Calculated properties

Crystal; Case; Theory; Remark; Calculated doped-supercell band gap (filled to empty bands, sampled k-points) [eV]
InGaZnO4 (R3m) containing 1.4×10²¹ cm⁻³ of As_In defects (11.1% of In sites); crystalline, Ga and Zn in distinct layers, ordered neutral dopants, lattice constants fixed at pristine r2SCAN values, dopant site symmetry m, SOC neglected; HSE06 on r²SCAN geometries; "not checked against measurements; another form is close in energy, and other methods may prefer it"; 2.084
Zn2SnO4 (P4122) doped with 3.1×10^21 cm^-3 Hf on Zn sites (12.5% substitution); ordered array of neutral impurities, 6 nearest-neighbor O, pure host's r2SCAN lattice, local symmetry 1, spin-orbit coupling neglected; TASK on r²SCAN geometries; "not checked against measurements; another form is close in energy, and other methods may prefer it"; 0.957
1.56 at.% Se-substituted Ge (Fd-3m, impurity density 6.8×10²⁰ cm⁻³); periodically repeated neutral dopants, lattice constants fixed at the undoped r2SCAN values, no SOC, L-point conduction band edge; TASK on r²SCAN geometries; "not checked against measurements; a negative gap means that bands overlap; its carriers are neither clearly free nor bound"; -0.266
SiGe:Se (F-43m, N_Se = 7.3×10²⁰ cm⁻³, 3.12% of Si sites); ordered alloy, periodic neutral dopants on -43m-symmetry sites, pristine r2SCAN cell, no SOC; HSE06 on r²SCAN geometries; "not checked against measurements; its carriers are neither clearly free nor bound"; 0.161
4H-SiC:Pb (P63mc, [Pb] = 3.0×10²¹ cm⁻³, 6.25% of Si sites); ordered array of neutral impurities on hexagonal (h) sites, 4 nearest-neighbor C, pure host's r2SCAN lattice, local symmetry 3m, spin-orbit coupling neglected; LAK on r²SCAN geometries; "not checked against measurements; another form is close in energy, and other methods may prefer it"; 2.467